formula; symmetry; case; theory; remark; isotropic ⁷³Ge hyperfine constant [MHz]; ⁷³Ge axial hyperfine parameter b (defined by A∥ = a + 2b) [MHz]
Ge; -; N–O complex (N_Ge–O_i), at the measured lattice, charge 0, spin 1/2, about C1 symmetry, nucleus: Ge with 4 Ge at 2.45 Å, 4.01 Å from the atom with the most spin; r2SCAN on HSE06 geometries; the isotropic part lacks core polarization; -17.6; -1.99
rutile GeO2; P4_2/mnm; Cd on the Ge site, charge 0, spin 1, about D2h symmetry, nucleus: Ge with 6 O at 1.84 to 1.93 Å, 2.94 Å from the atom with the most spin, mean of 2 alike; HSE; the isotropic part lacks core polarization; 7.34; -0.01
zinc-blende SiGe; F-43m; Mn on Si's site, an ordered alloy, charge 0, spin 3/2, about C3v symmetry, nucleus: Ge with 4 Si at 2.40 to 2.41 Å, 6.05 Å from the atom with the most spin, mean of 6 alike; r2SCAN on HSE06 geometries; "may be spin-contaminated; sensitive to the k-mesh; the isotropic part lacks core polarization"; 0.83; 0.44
C; Fd-3m; Be on C's site next to Ge on C's site, charge -1, spin 1/2, about C3v symmetry, nucleus: Ge with 3 C at 1.80 Å and 1 Be at 1.88 Å, part of the defect and with the most spin; r2SCAN on HSE06 geometries; the isotropic part lacks core polarization; -281; -26.0